First-principles data

Q: What does rev-vdW-DF2 give for the reaction Sc(acac)2* + H* → Sc(acac)* + Hacac* on Al/Sc-terminated Al3Sc(111) (Hacac: acetylacetone (enol), acac: acetylacetonate) (remark: the saddle is only one stage's, and another may be higher; the barrier may be too low, as DFT didn't follow the whole path; DFT didn't follow the whole path; the saddle is mainly another motion than the bond's breaking)?
A: The Sc-O distance in the transition state (breaking bond) is 3.88 Å, the O-H distance in the transition state (forming bond) is 0.99 Å, the magnitude of the transition state's imaginary frequency (rigid slab) is 106 cm-1, the net Bader charge on the adsorbate in the transition state is -0.78 e and the zero-point correction to the forward barrier is 0.13 eV.